Compound  System  Theory  Remark  Result
aqueous In-As scission with HF as the etching species (In(OH)2(H2O)-AsH2 cluster for InAs)  3 additional explicit water molecules, 1 M etchant, pathway in which the metal first binds the incoming group  LC-ωPBE-D3(BJ)/SMD//B3LYP-D4  this method missed its lab check; includes the metal's uptake of water; the metal may hold too few waters  Gibbs free energy of the reactant complex relative to the separated reactants at 25 °C -18.2 kJ/mol; free energy of intermediate 1 (bond not yet cleaved, new ligand other than water bound to the metal) at 25 °C with respect to the separated reactants 0.3 kJ/mol; relative Gibbs energy of TS2 (3 H transfers, 25 °C, separated reactants = 0) 49.9 kJ/mol; ΔG of the second intermediate vs. separated reactants (bond intact, new ligand other than H2O on the metal, 25 °C) 3.1 kJ/mol; relative Gibbs energy of TS3 (In-As scission, 25 °C, separated reactants = 0) 24.8 kJ/mol; relative free energy of the product complex (PC) at 25 °C, with the sum of the isolated reactants set to zero 9.7 kJ/mol
aqueous SiH(NH2)2-NHSiH3 + HF2⁻ reaction (Si–N cleavage, cluster model of hydrogen-rich nitride or polysilazane)  3 added explicit waters, c(etchant) = 1 mol/L, along the associative path  PBE0-D3(BJ)/SMD//B3LYP-D4  this method missed its lab check  Gibbs free energy of the reactant complex relative to the separated reactants at 25 °C 18.9 kJ/mol; relative Gibbs energy of TS1 (Si-F formation, 25 °C, separated reactants taken as zero) 36.4 kJ/mol; G_rel of the 1st intermediate (adduct, T = 25 °C, referenced to separated reactants) -32.4 kJ/mol; ΔG of TS2 vs. separated reactants (Si–F formation, 25 °C) 37.3 kJ/mol; ΔG(IM2) relative to isolated reactants (adduct, T = 25 °C) 10.2 kJ/mol; ΔG(separated reactants → H-transfer TS3) at 25 °C 22.5 kJ/mol
the aqueous cleavage of the Si-Ge bond of Si(GeH3)2F-GeH3 (a cluster model of SiGe) by OH⁻  3 further explicit waters, etchant at 1 mol/L, associative path  LC-ωPBE-D3(BJ)/SMD//B3LYP-D4  this method missed its lab check  Gibbs free energy of the reactant complex relative to the separated reactants at 25 °C 31.7 kJ/mol; G(TS1) − ΣG(isolated reactants) at 25 °C (Si–O bond formation and 2 H transfers) 37.3 kJ/mol; G_rel of the 1st intermediate (adduct, T = 25 °C, referenced to separated reactants) -11.2 kJ/mol; ΔG of the second intermediate vs. separated reactants (bond broken, new group bound to the center, 25 °C) 2.4 kJ/mol; ΔG(separated reactants → H-transfer TS3) at 25 °C 5.8 kJ/mol; relative free energy of the product complex (PC) at 25 °C, with the sum of the isolated reactants set to zero -84.6 kJ/mol
oxidation of the In–As bond in the InAs cluster model In(OH)2(H2O)-AsH2 by Cl2 in aqueous solution  with 3 extra water molecules treated explicitly, 1 mol L⁻¹ etchant, oxidation via a multistep mechanism  LC-ωPBE-D3(BJ)/SMD//B3LYP-D4  this method missed its lab check; includes the metal's uptake of water; the metal may hold too few waters  Gibbs free energy of the reactant complex relative to the separated reactants at 25 °C -0.4 kJ/mol; Gibbs energy of the first transition state relative to the separated reactants (In-Cl forms, As-Cl forms and Cl-Cl breaks, 25 °C) 36.0 kJ/mol; Gibbs energy of the intermediate relative to the separated reactants (with the bond whole and a new group other than water on the metal after the oxidant has split, 25 °C) -268.2 kJ/mol; Gibbs free energy ΔG at 25 °C of the second transition state, involving cleavage of the In–As bond and 3 hydrogen transfers, referenced to infinitely separated reactants -253.6 kJ/mol; relative free energy of the product complex (PC) at 25 °C, with the sum of the isolated reactants set to zero -327.8 kJ/mol
the aqueous cleavage of the Ti-O bond of Ti(OH)3-OTi(OH)3 (a cluster model of TiO2) by HF2⁻ with NH4⁺  3 further explicit waters, etchant at 1 mol/L, its parts already together, a path on which the metal first binds the new group  PBE0-D3(BJ)/SMD//B3LYP-D4  this method missed its lab check; includes the metal's uptake of water; the metal may hold too few waters; forms with a further bridge, which can be much lower, were left out  Gibbs free energy of the reactant complex relative to the separated reactants at 25 °C 3.0 kJ/mol; relative Gibbs energy of TS1 (Ti-F formation, 25 °C, separated reactants taken as zero) 19.2 kJ/mol; free energy of intermediate 1 (bond not yet cleaved, new ligand other than water bound to the metal) at 25 °C with respect to the separated reactants -20.8 kJ/mol; ΔG of TS2 vs. separated reactants (Ti–F formation, 25 °C) -3.6 kJ/mol; ΔG of the second intermediate vs. separated reactants (bond intact, new ligand other than H2O on the metal, 25 °C) -52.7 kJ/mol; relative Gibbs energy of TS3 (Ti-O scission, 25 °C, separated reactants = 0) 2.1 kJ/mol
aqueous-phase Si–N bond rupture by the HF2⁻ ion at a corner SiF-NH linkage (silicon nitride modelled as a Si4(NH)6 cage with H on its other corners)  3 added explicit waters, c(etchant) = 1 mol/L, along the associative path  r2SCAN-D4/SMD//B3LYP-D4  this method missed its lab check  Gibbs free energy of the reactant complex relative to the separated reactants at 25 °C 24.1 kJ/mol; G(TS1) − G(separated reactants) for Si–F bond formation with H transfer at 25 °C 30.3 kJ/mol; G_rel of the 1st intermediate (adduct, T = 25 °C, referenced to separated reactants) -32.6 kJ/mol; ΔG(IM2) relative to isolated reactants (adduct, T = 25 °C) -36.0 kJ/mol; ΔG‡(TS2) with respect to the separated reactants for Si–N bond scission at 25 °C -32.1 kJ/mol; relative free energy of the product complex (PC) at 25 °C, with the sum of the isolated reactants set to zero -113.3 kJ/mol
Si–N bond rupture upon H3PO4 attack on the silicon nitride model compound Si(NH2)(OH)2-N(SiH3)2 in aqueous media  3 added explicit waters, c(etchant) = 1 mol/L, along the associative path  LC-ωPBE-D3(BJ)/SMD//B3LYP-D4  this method missed its lab check  Gibbs free energy of the reactant complex relative to the separated reactants at 25 °C -8.5 kJ/mol; relative Gibbs energy of TS1 (Si-O formation, 25 °C, separated reactants taken as zero) -1.1 kJ/mol; G_rel of the 1st intermediate (adduct, T = 25 °C, referenced to separated reactants) -25.3 kJ/mol; Gibbs free energy change from the isolated reactants to the second transition state (hydrogen transfer) at 25 °C 18.5 kJ/mol; ΔG(IM2) relative to isolated reactants (adduct, T = 25 °C) -9.8 kJ/mol; relative Gibbs energy of TS3 (Si-N scission, 25 °C, separated reactants = 0) 4.5 kJ/mol
cleavage of the Ge–H bond in the germanium cluster model Ge(GeH3)F2–H by HF in aqueous solution  3 added explicit waters, c(etchant) = 1 mol/L, along the associative path  PBE0-D3(BJ)/SMD//B3LYP-D4  this method missed its lab check  Gibbs free energy of the reactant complex relative to the separated reactants at 25 °C 26.1 kJ/mol; G(TS1) − G(separated reactants) for Ge–F bond formation with H transfer at 25 °C 28.7 kJ/mol; free energy of the adduct intermediate relative to the isolated reactants at 25 °C 28.2 kJ/mol; free energy of the Ge–H cleavage/H-transfer transition state TS2 at 25 °C relative to the reactants at infinite separation 109.8 kJ/mol; relative free energy of the product complex (PC) at 25 °C, with the sum of the isolated reactants set to zero 6.3 kJ/mol
aqueous cleavage of the Si-O bond of Si(OPO(OH)2)(OSiH3)2-OSiH3 (a cluster model of SiO2) by F⁻  3 added explicit waters, c(etchant) = 1 mol/L, along the associative path  ωB97M-V/SMD//B3LYP-D4  this method missed its lab check  Gibbs free energy of the reactant complex relative to the separated reactants at 25 °C -18.1 kJ/mol; G(TS1) − G(separated reactants) for Si–F bond formation with H transfer at 25 °C 1.1 kJ/mol; free energy of the adduct intermediate relative to the isolated reactants at 25 °C -25.1 kJ/mol; G(TS2) − G(separated reactants) for Si–O bond breaking with H transfer at 25 °C -1.0 kJ/mol; relative free energy of the product complex (PC) at 25 °C, with the sum of the isolated reactants set to zero -15.3 kJ/mol
Si–Si bond cleavage by water in the Si cluster model Si(OH)3-SiH3 in the aqueous phase  in neat water with 2 additional explicit waters, associative route  LC-ωPBE-D3(BJ)/SMD//B3LYP-D4  this method missed its lab check  Gibbs free energy of the reactant complex relative to the separated reactants at 25 °C 18.1 kJ/mol; G_rel of the 1st intermediate (adduct, T = 25 °C, referenced to separated reactants) 96.7 kJ/mol; ΔG(IM2) relative to isolated reactants (adduct, T = 25 °C) 73.1 kJ/mol; Gibbs energy of the third transition state relative to the separated reactants (Si-Si breaks, 25 °C) 111.1 kJ/mol; relative free energy of the product complex (PC) at 25 °C, with the sum of the isolated reactants set to zero -89.0 kJ/mol
the aqueous cleavage of the Si-O bond of Si(OSiH3)2(NH2)-OSiH3 (a cluster model of silicon oxynitride) by water (helped by H3PO4)  3 further explicit waters, etchant at 1 mol/L, associative path  PBE0-D3(BJ)/SMD//B3LYP-D4  this method missed its lab check  Gibbs free energy of the reactant complex relative to the separated reactants at 25 °C 15.6 kJ/mol; relative Gibbs energy of TS1 (Si-O formation, 25 °C, separated reactants taken as zero) 33.3 kJ/mol; G_rel of the 1st intermediate (adduct, T = 25 °C, referenced to separated reactants) 14.9 kJ/mol; Gibbs free energy change from the isolated reactants to the second transition state (hydrogen transfer) at 25 °C 21.1 kJ/mol; ΔG(IM2) relative to isolated reactants (adduct, T = 25 °C) -2.7 kJ/mol; G(TS3, Si-O breaking + H transfer) − G(separated reactants) at 25 °C 25.9 kJ/mol
Si–N bond cleavage in SiH2(NH2)–NHSiH3 (cluster model of H-rich nitride or polysilazane) by HF in aqueous solution  3 added explicit waters, c(etchant) = 1 mol/L, along the associative path  r2SCAN-D4/SMD//B3LYP-D4  this method missed its lab check  Gibbs free energy of the reactant complex relative to the separated reactants at 25 °C 6.5 kJ/mol; relative Gibbs energy of TS1 (Si-F formation, 25 °C, separated reactants taken as zero) 14.6 kJ/mol; G_rel of the 1st intermediate (adduct, T = 25 °C, referenced to separated reactants) -43.2 kJ/mol; Gibbs free energy change from the free reactants to the second transition state (formation of the Si–O bond and 2 hydrogen transfers) at 25 °C 6.3 kJ/mol; ΔG(IM2) relative to isolated reactants (adduct, T = 25 °C) -47.1 kJ/mol; relative free energy of the product complex (PC) at 25 °C, with the sum of the isolated reactants set to zero -73.8 kJ/mol